short-circuited CoSi2/o-HfO2/CoSi2 heterostructure (polar Pca2_1 phase, Si-terminated electrodes, all layers (001)-oriented), monodomain ferroelectric 8 cation layers thick, CoSi2 (CaF2 structure) constrained to its in-plane lattice, abrupt interfaces, polarization with respect to Fm-3m fluorite by TASK on r2SCAN+rVV10 geometries (remark: not checked against measurements; the electrode is strained by up to 5.6%) → out-of-plane internal field E_int in the film (positive if parallel to the polarization) 0.0 MV/cm
(11-20) surface of α-AlF3, ligand transfer F* + Hacac → acac* + HF, which hands acac to a top Al atom (originally bonded to 5 F), 1.39 nm² surface cell by RPBE//r2SCAN+rVV10 (remark: not checked against measurements; the product has a lower form) → ΔE (separated reactants → separated products) -0.03 eV, E_des of the gaseous product 0.86 eV
rutile SnO2, Ni dopant on a Sn site, most stable geometry for each charge state by HSE (remark: the spin is unsure; the supercell may bias an open shell's anisotropy; not checked against measurements) → ε(0/-1) − E_VBM at ΔV/V = -1.5% (hydrostatic) 1.451 eV, ε(0/-1) − E_VBM at ΔV/V = +1.5% (hydrostatic) 1.214 eV, ε(0/-1) − E_VBM at -2% biaxial (001) strain 1.512 eV, ε(0/-1) − E_VBM at +2% biaxial (001) strain 1.166 eV, thermodynamic transition level ε(0/-1) relative to the valence band maximum, uniaxial stress along [100] giving -1% strain 1.350 eV, thermodynamic transition level ε(0/-1) relative to the valence band maximum, uniaxial stress along [100] giving +1% strain 1.314 eV
added Be atom in a-Ti37Al27C36, largest interstitial voids as initial sites, relaxed, arithmetic mean over sites by r²SCAN (remark: not checked against measurements; a learned potential made the glass; the glass settled further at some sites) → heat of solution relative to bulk Be 0.08 eV
C in Fd-3m, As on C's site next to interstitial C, charge 0, spin 1/2, about Cs symmetry by r2SCAN on HSE06 geometries (remark: its atoms moved far from the named sites) → sum of As atomic spin populations 0.00 electrons, sum of C atomic spin populations 0.99 electrons
C2H5 coadsorbed with EtCp on Rh(111) (EtCp preadsorbed at 1.9 nm⁻²), surface cell area 1.57 nm² by r2SCAN+rVV10//rev-vdW-DF2 (remark: the same calculation in rev-vdW-DF2 missed its lab check on clean surfaces; the slab's lower magnetic state isn't used; the clean surface's cell may differ in width) → E_ads − E_ads(clean surface), positive if weaker 0.18 eV
Cu solute at the Ir(111)∥BLG coincidence-lattice interface, solute density one per 0.83 nm², 13:16 coincidence cell, 13.9° rotation, graphene strained by -0.5% and -0.5% by r2SCAN+rVV10 (remark: not checked against measurements; an idealized interface, with no sites tried inside the graphene) → solute binding energy at the most stable site relative to a substitutional site in bulk Ir, negative if bound -0.37 eV
clean NiSi(010) slab (Miller indices referred to the Pnma cell with b shortest), Pt atom (in C2H6Pt; bonded to 2 C, and to 2 Si and 2 Ni of the surface) of reacted Pt(MeCp)Me3 (split into C2H6Pt (on Ni and Si), C6H7 (on Ni and Si) and CH3 (on Si)), θ = 0.89 nm⁻² by r2SCAN+rVV10 (remark: the thin slab distorts; the surface is metastable, as it has a lower form; other products may be lower) → z coordinate relative to the highest non-hydrogen atom of the slab without adsorbate 1.3 Å